{"compound": "tetragonal ordered Mg1.5Cd1.5Zn2Sn", "space_group": "#139", "method": "PET-OMAD-S (machine-learned potential)", "remark": "doubtful: the cell and its end members may not have kept one structure", "energy of mixing from Mg3Zn2Sn and Cd3Zn2Sn in the P4/mmm structure [meV/atom]": -16.33}
{"compound": "tetragonal ordered Mg0.5Cd2.5Zn2Sn", "space_group": "#139", "method": "PET-OMAD-S (machine-learned potential)", "remark": "doubtful: the cell and its end members may not have kept one structure", "energy of mixing from Mg3Zn2Sn and Cd3Zn2Sn in the P4/mmm structure [meV/atom]": -4.110}